Calculations on CaLa$_{2}$Mg$_{5}$ [I4/mmm] with DFT (r2SCAN) yield a mean Bader atomic volume of calcium of 17.2 Å^3, a mean Bader atomic volume of lanthanum of 32.5 Å^3 and a mean Bader atomic volume of magnesium of 29.8 Å^3. With DFT (r2SCAN), we obtain for Ra$_{3}$Ti$_{2}$O$_{7}$ [I4/mmm] a mean Bader atomic volume of radium of 25.2 Å^3, a mean Bader atomic volume of titanium of 7.1 Å^3 and a mean Bader atomic volume of oxygen of 13.1 Å^3. Calculations on La$_{2}$Au$_{4}$SnBi [P-3m1] with DFT (r2SCAN) yield a mean Bader atomic volume of lanthanum of 21.8 Å^3, a mean Bader atomic volume of gold of 25.0 Å^3, a mean Bader atomic volume of tin of 25.8 Å^3 and a mean Bader atomic volume of bismuth of 28.7 Å^3. Calculations on Pd$_{5}$Sn$_{2}$ [Ibam] with DFT (r2SCAN) yield a mean Bader atomic volume of palladium of 17.0 Å^3 and a mean Bader atomic volume of tin of 16.2 Å^3. Calculations on Ag$_{2}$SbTe [Amm2] with DFT (r2SCAN) yield a mean Bader atomic volume of silver of 18.7 Å^3, a mean Bader atomic volume of antimony of 27.8 Å^3 and a mean Bader atomic volume of tellurium of 30.6 Å^3. With DFT (r2SCAN), we obtain for LaNiAuGe2 [P4/nmm] a mean Bader atomic volume of lanthanum of 21.0 Å^3, a mean Bader atomic volume of nickel of 14.7 Å^3, a mean Bader atomic volume of gold of 21.8 Å^3 and a mean Bader atomic volume of germanium of 18.1 Å^3. Calculations on Mn3Ru [Cmcm] with DFT (r2SCAN) yield a mean Bader atomic volume of manganese of 12.3 Å^3 and a mean Bader atomic volume of ruthenium of 18.7 Å^3. With DFT (r2SCAN), we obtain for Sc$_{4}$PdZn$_{2}$In [R-3m] a mean Bader atomic volume of scandium of 12.1 Å^3, a mean Bader atomic volume of palladium of 29.1 Å^3, a mean Bader atomic volume of zinc of 23.4 Å^3 and a mean Bader atomic volume of indium of 30.1 Å^3. With DFT (r2SCAN), we obtain for Ba$_{5}$(BO$_{3}$)$_{3}$F [Pnma] a mean Bader atomic volume of barium of 24.3 Å^3, a mean Bader atomic volume of boron of 1.7 Å^3, a mean Bader atomic volume of oxygen of 16.5 Å^3 and a mean Bader atomic volume of fluorine of 16.9 Å^3. Calculations on SrCa$_{2}$Ni [Cmcm] with r2SCAN+rVV10 yield a mean Bader atomic volume of strontium of 28.0 Å^3, a mean Bader atomic volume of calcium of 26.4 Å^3 and a mean Bader atomic volume of nickel of 48.8 Å^3. With DFT (r2SCAN), we obtain for KCa(CO$_{3}$)$_{2}$ [C2/c] a mean Bader atomic volume of potassium of 19.2 Å^3, a mean Bader atomic volume of calcium of 11.8 Å^3, a mean Bader atomic volume of carbon of 3.1 Å^3 and a mean Bader atomic volume of oxygen of 16.4 Å^3. Calculations on La2NSe [R-3m] with DFT (r2SCAN) yield a mean Bader atomic volume of lanthanum of 21.9 Å^3, a mean Bader atomic volume of nitrogen of 17.9 Å^3 and a mean Bader atomic volume of selenium of 30.6 Å^3. With r2SCAN+U+rVV10, we obtain for KLiCoCl$_{4}$ [P2$_{1}$/m] a mean Bader atomic volume of potassium of 21.4 Å^3, a mean Bader atomic volume of lithium of 3.9 Å^3, a mean Bader atomic volume of cobalt of 12.6 Å^3 and a mean Bader atomic volume of chlorine of 32.9 Å^3. Calculations on Pb$_{2}$HgF$_{6}$ [Immm] with DFT (r2SCAN) yield a mean Bader atomic volume of lead of 20.7 Å^3, a mean Bader atomic volume of mercury of 17.9 Å^3 and a mean Bader atomic volume of fluorine of 14.2 Å^3. Calculations on Y$_{5}$Ni$_{3}$ [P6$_{3}$/mcm] with DFT (r2SCAN) yield a mean Bader atomic volume of yttrium of 18.9 Å^3 and a mean Bader atomic volume of nickel of 28.1 Å^3. Calculations on tusionite (MnSn(BO$_{3}$)$_{2}$) with r2SCAN+U yield a mean Bader atomic volume of manganese of 10.0 Å^3, a mean Bader atomic volume of tin of 9.7 Å^3, a mean Bader atomic volume of boron of 1.5 Å^3 and a mean Bader atomic volume of oxygen of 13.1 Å^3. Calculations on rhombohedral dichromium trisulfide with DFT (r2SCAN) yield a mean Bader atomic volume of chromium of 9.5 Å^3 and a mean Bader atomic volume of sulfur of 22.4 Å^3. With r2SCAN+rVV10, we obtain for La$_{3}$BiTe$_{2}$ [Immm] a mean Bader atomic volume of lanthanum of 25.0 Å^3, a mean Bader atomic volume of bismuth of 46.0 Å^3 and a mean Bader atomic volume of tellurium of 43.4 Å^3. Calculations on CaAlAtO$_{6}$ [P-31c] with DFT (r2SCAN) yield a mean Bader atomic volume of calcium of 12.4 Å^3, a mean Bader atomic volume of aluminum of 3.2 Å^3, a mean Bader atomic volume of astatine of 11.3 Å^3 and a mean Bader atomic volume of oxygen of 14.9 Å^3. Calculations on Y$_{2}$NiGa [P2$_{1}$/m] with DFT (r2SCAN) yield a mean Bader atomic volume of yttrium of 17.4 Å^3, a mean Bader atomic volume of nickel of 24.9 Å^3 and a mean Bader atomic volume of gallium of 27.8 Å^3. With DFT (r2SCAN), we obtain for Y2Fe2Ga2C [C2/m] a mean Bader atomic volume of yttrium of 15.3 Å^3, a mean Bader atomic volume of iron of 14.4 Å^3, a mean Bader atomic volume of gallium of 22.1 Å^3 and a mean Bader atomic volume of carbon of 14.4 Å^3. Calculations on Cs$_{2}$Np$_{2}$PuTe$_{6}$ [C2/m] with r2SCAN+rVV10 yield a mean Bader atomic volume of cesium of 40.7 Å^3, a mean Bader atomic volume of neptunium of 23.6 Å^3, a mean Bader atomic volume of plutonium of 22.6 Å^3 and a mean Bader atomic volume of tellurium of 49.0 Å^3. With DFT (r2SCAN), we obtain for Zr$_{4}$NiGa$_{3}$ [Pmm2] a mean Bader atomic volume of zirconium of 16.1 Å^3, a mean Bader atomic volume of nickel of 20.4 Å^3 and a mean Bader atomic volume of gallium of 21.5 Å^3. With DFT (r2SCAN), we obtain for CsCd$_{2}$F$_{6}$ [P-31m] a mean Bader atomic volume of cesium of 38.4 Å^3, a mean Bader atomic volume of cadmium of 14.0 Å^3 and a mean Bader atomic volume of fluorine of 17.4 Å^3.